Calculated properties

Crystal, Case, Method, Remark, Result
clean (110) facet of W, "reaction HfCp(NMe2)3 → C11H22HfN3* + H* (by C-H scission; HfCp(NMe2)3 = (cyclopentadienyl)tris(dimethylamido)hafnium) at a full inhibitor layer of methanesulfonic acid (bound by MeSO3H → CH3SO3* + ½ H2; 6.1 per nm²), 1.48 nm² cell, gas at 10 Pa", transition-state theory on r2SCAN+rVV10, "not checked against measurements; a product has no bond to the surface, and might desorb; an inhibitor lifts off the surface, over an unknown barrier; an unconfirmed saddle; assumes that the H is carried off; includes a rearrangement of the surface; the inhibitors move aside, over an unknown barrier; with estimated vibrations", "log10 of the net rate per site in s⁻¹ at 150 °C, ignoring competing reactions -14.1; log10 of the net rate per site in s⁻¹ at 250 °C, ignoring competing reactions -12.8; log10 of the net rate per site in s⁻¹ at 350 °C, ignoring competing reactions -11.8"
amorphous InGaZnO4, "O atom (neighbours Ga at 1.83 Å (which has 4 O), Ga at 1.87 Å (4 O), In at 2.17 Å (6 O)), defect-free, quenched sample 7, 1 eV broadening, energy scale calibrated to ZnO's measured peak", r2SCAN with a full core hole, such values missed their lab check; a learned potential made the glass, "rising-edge energy at 0.25 Mb in the O K-edge absorption spectrum 532.39 eV; center of mass of the O K-edge XAS spectrum between 528 and 548 eV 538.81 eV; O K-edge XAS peak position (1st of 2 peaks) 534.9 eV; E_peak (O K-edge XAS, 2nd of 2 peaks) 545.5 eV"
the reaction Ta(NH2)F* → TaF* + NH2* on N-terminated ε-TaN(10-11), -, RPBE//rev-vdW-DF2, this method puts whole depositions too far uphill, ΔE of reaction with adsorbates at infinite separation -0.05 eV
amorphous SiO2 with 4.1 OH/nm², "reaction O-H* + HfCp2Cl2 → O-Hf(C5H5)2Cl* + HCl (HfCp2Cl2 = dichlorobis(cyclopentadienyl)hafnium), 1.45 nm² cell, gas at 10 Pa", transition-state theory on ωB97M-V//r2SCAN+rVV10, r2SCAN+rVV10 missed its lab check on sticking probabilities; a lower path may exist; one patch of a glass that a learned potential made; the slab has a lower form, log10 of the backward rate constant (s⁻¹) at 250 °C 10.4; log10 of the reaction probability at 250 °C -3.1
"H2S on unpassivated, bare Ru(10-10)", "coverage 1.09 per nm², intact", r2SCAN+rVV10, "at best metastable, as a reacted form is lower in r2SCAN+rVV10", shortest bond from adsorbate S to surface Ru 2.32 Å; largest S-H bond length change upon adsorption 0.019 Å
amorphous hydrogenated silicon nitride (SiN:H) with 20 atomic percent hydrogen (simulation cell Si44N62H26), "reaction Si-N + CH3OH → Si-OCH3 + H-N of one molecule with one Si-N bond, at one 1.79 Å bond picked for a low transition state, with the attacked Si bonded to 1 H and 3 N, and the leaving N to 1 H and 2 Si at angles of 119° and 126° to the bond", r2SCAN+rVV10, this method missed its lab check on reaction energies; the glass is a bond-switching model; includes a lasting rearrangement of the glass, "reaction energy ΔE referenced to the isolated molecule and the bare glass, negative if favorable -0.91 eV"
bare TiN(100), "inhibitor layer of hexafluoroacetylacetone (enol) (bound by Hhfac → C5HO2F6* + ½ H2), 1.78 nm² cell", r2SCAN+rVV10, this method missed its lab check on layers' densities and losses, reaction energy per added molecule from 0 to 0.6 per nm² -3.35 eV; reaction energy per added molecule from 0.6 to 1.1 per nm² -3.27 eV; reaction energy per added molecule from 1.1 to 1.7 per nm² -3.03 eV; reaction energy per added molecule from 1.7 to 2.2 per nm² -2.69 eV
vacant Si site near the boundary between HfO2 and a Si(001) substrate, "1.7 Å into the Si from interface 1, the upper (001) face of Si against HfO2, at a site bonded to 4 Si", HISS, one site in one model; the carrier is trapped on other atoms nearby; not converged with the cell's size; the same calculation in HSE06 missed its lab check, "effective correlation energy U (negative for negative-U behavior), charge state -1 0.66 eV"